{"formula": "one F-for-Al substitution 5.7 Å deep in NiAl(100) with Al termination", "case": "F moves off-site on relaxation", "xc": "rev-vdW-DF2", "height of F above the clean surface's top atoms [Å]": -5.67, "displacement of F from the lattice site [Å]": 1.07, "distance from F to the nearest Al [Å]": 1.83, "distance from F to the nearest Ni [Å]": 2.27, "Bader charge of F [e]": -0.87, "largest displacement of a host atom [Å]": 0.29}
{"formula": "F absorbed interstitially just under the (0001) surface of Ti", "case": "most stable subsurface site within 2.15 Å of the surface, 1.9 F per nm²", "xc": "rev-vdW-DF2", "remark": "magnetic, but relaxed without spin", "height of F above the clean surface's top atoms [Å]": -0.95, "distance from F to the nearest Ti [Å]": 2.14, "Bader charge of F [e]": -0.93}
{"formula": "adatom of fluorine on the (100)-oriented molybdenum surface", "case": "F at its most stable site, 1.3 atoms/nm²", "xc": "rev-vdW-DF2", "height of F above the clean surface's top atoms [Å]": 1.73, "distance from F to the nearest Mo [Å]": 2.15, "Bader charge of F [e]": -0.71}
{"formula": "adsorbed F atom on RhAl(110) with mixed Al–Rh termination", "case": "F adlayer at 10.6 at./nm² (8 at./cell), energetically preferred site of the most weakly held atom, rest of the layer still on the surface", "xc": "rev-vdW-DF2", "remark": "the layer reconstructs the surface, and other reconstructions may be lower; metastable, as a structure with another adatom moved lies lower", "height of F above the clean surface's top atoms [Å]": 1.26, "distance from F to the nearest Al [Å]": 1.93, "distance from F to the nearest other F of the layer [Å]": 2.72, "Bader charge of F [e]": -0.88}
{"formula": "transition-state structure for F diffusing into NiSi(111) (Ni/Si termination)", "case": "axes b < a < c, the most weakly bound atom of an adsorbed layer of 5.2 F atoms/nm² (4 per cell), with the others left on the surface, between its most stable site on the surface and that up to 2.15 Å deep", "xc": "rev-vdW-DF2", "remark": "a whole plane shifted sideways, so it may depend on the slab's size; the saddle leads to a state with another adatom moved", "height of F above the clean surface's top atoms [Å]": -0.96, "distance from F to the nearest Ni [Å]": 1.90, "distance from F to the nearest Si [Å]": 2.33, "distance from F to the nearest other F of the layer [Å]": 3.72, "Bader charge of F [e]": -0.76}
{"formula": "substitutional F at a site 4.4 Å below the Ru(10-11) surface", "xc": "rev-vdW-DF2", "height of F above the clean surface's top atoms [Å]": -4.05, "displacement of F from the lattice site [Å]": 0.67, "distance from F to the nearest Ru [Å]": 2.19, "Bader charge of F [e]": -0.67, "largest displacement of a host atom [Å]": 0.10}